Computed values

formula; system; theory; remark; IR intensity per cell from the dynamic dipole normal to the surface [km/mol]
(101)-oriented alpha-cristobalite SiO2 with 4.9 Q3 Si-OH surface sites per nm²; "band of the Si-O stretch of OH bonded to Si (mixed with the motion of the slab's own bonds; 3 modes per cell) at the reacting site after the step Hf-O-H* + ZnEt2 → Hf-O-ZnEt* + C2H6 (earlier: HfCl4 binds at O-H and loses Cl as HCl, then H2O replaces the grafted group's Cl with OH, releasing HCl (three times)), 1.6 nm² cell"; GGA-PBEsol; "not checked against measurements; another conformer than in r2SCAN+rVV10; the product may have lower forms"; 140